| Compound | Case | Theory | Remark | Base-10 logarithm of the uptake rate on W(110) relative to Si<sub>3</sub>N<sub>4</sub> at 150 °C | Base-10 logarithm of the uptake rate on W(110) relative to Si<sub>3</sub>N<sub>4</sub> at 250 °C | Base-10 logarithm of the uptake rate on W(110) relative to Si<sub>3</sub>N<sub>4</sub> at 350 °C |
|---|---|---|---|---|---|---|
| clean W(110) vs. a-Si<sub>3</sub>N<sub>4</sub>, σ(NH<sub>2</sub>) = 4.3 nm⁻², σ(NH) = 4.3 nm⁻² | initial uptake of Mo(CO)6 after the inhibitor 1-hexyne (100 Pa; a layer with a one-molecule gap in each cell wherever it stays), precursor at 10 Pa | transition-state theory on rev-vdW-DF2//r²SCAN+rVV10 (no better than guessing on published processes) | this method missed its lab check on sticking probabilities; first steps on ideal surfaces, not a film's selectivity; one patch of a glass that a learned potential made; the slab has a lower form; this approach missed its lab check on selectivity; uptake on W(110) is rough | -14.1 | -11.9 | -10.3 |